Computed values

compound, space group, system, functional, remark, density of states within about 0.4 eV of the Fermi level [states/eV per atom]
Pt3TeSSe4, Cm, "neutral Pt vacancy (next to 1 S, 3 Se and 2 Te), 27-atom cell", rev-vdW-DF2, "doubtful: the cell, or its vacuum, may be too small for this result", 0.276